Calculated properties

| crystal | system | functional | remark | log₁₀ of the Arrhenius prefactor for the surface reaction starting from the adsorbed state, in s⁻¹, at 250 °C | log10 of the rate constant from the adsorbed state in s⁻¹ at 250 °C |
|---|---|---|---|---|---|
| bare W(110) surface | reaction Mo(cht)(CO)3 → C10H7MoO3* + H* (by C-H scission; Mo(cht)(CO)3 = tricarbonyl(cycloheptatriene)molybdenum) at a full inhibitor layer of butanal (bound by butanal → C4H7O* + ½ H2; 4.0 per nm²), at a gas pressure of 10 Pa, in a 1.48 nm² simulation cell | transition-state theory on r2SCAN+rVV10 | not checked against measurements; with estimated vibrations | 9.4 | -14.1 |